trigonal SrCaNd<sub>2</sub>Co<sub>4</sub> [P3m1] was studied in r²SCAN, where its mass per unit volume equals 5.20 g/cm³, its energy relative to competing phases equals 60 meV atom⁻¹ and its total DOS at the Fermi energy equals 0.54 per eV per atom.
the tetragonal CoNi<sub>6</sub>Ga(2 0 1) surface [P4/mmm] was studied in r²SCAN, where its WF equals 4.92 eV.
Within the Wannier-Mott model (on r2SCAN's masses and permittivity), hexagonal InGaS<sub>3</sub> [P6<sub>1</sub>] (remark: by the Wannier-Mott model) is found to have a computed E<sub>b</sub> of the optical-gap exciton of 0.10 eV.
Within r²SCAN, hexagonal BaTaAg [P6<sub>3</sub>/mmc] is found to have a mass per unit volume of 7.47 g/cm³, an energy relative to competing phases of 1109 meV atom⁻¹, a cohesive energy of 3.36 eV per atom and a total DOS at the Fermi energy of 0.54 per eV per atom.
cubic Mg<sub>3</sub>GePo<sub>4</sub> [Pm-3m] was studied in r²SCAN, where its average volume per atom equals 28.9 Å³ per atom.
Within r²SCAN, the orthorhombic MnFe<sub>2</sub>Pd(0 1 2) surface [Immm] is found to have a γ<sub>surf</sub> of 1.86 J m⁻².
orthorhombic RhVO<sub>4</sub> [Pnc2] was studied in SCAN, where its average volume per atom equals 10.0 Å³ per atom.
monoclinic CsSiNH<sub>4</sub>F<sub>14</sub> [P2<sub>1</sub>] was studied in r²SCAN, where its mass per unit volume equals 2.66 g/cm³ and its cohesive energy equals 3.43 eV per atom.